| Crystal | Case | Theory | Remark | Result |
|---|---|---|---|---|
| a-InGaO (In:Ga = 2:1) | In atom (bonded to 7 O; to 6 O without the defect; 2.94 Å from the defect) at interstitial H (charge -1; as a hydroxyl; nearest metals In at 2.6 Å, In at 2.6 Å, Ga at 2.8 Å, Ga at 2.9 Å and In at 2.9 Å) | r2SCAN meta-GGA | such values missed their lab check, which had only other elements; a learned potential made the glass; it may ionize in a larger cell; metals trap two of the electrons, and in HSE06 such forms are almost never as stable as charge +1; includes a lasting rearrangement of the glass | quadrupole coupling C_Q of ¹¹⁵In -152 MHz; field-gradient asymmetry η 0.14 |
| amorphous oxide with a metal composition of In:Ga:Zn = 3:1:1 | In atom (bonded to 6 O; 2.81 Å from the defect) at interstitial H (charge +1; as a hydroxyl; nearest metals In at 2.6 Å, Ga at 2.7 Å, In at 2.7 Å, In at 2.8 Å and In at 2.8 Å) | LAK on r2SCAN geometries | such values missed their lab check, which had only other elements; a learned potential made the glass | quadrupole coupling C_Q of ¹¹⁵In -188 MHz |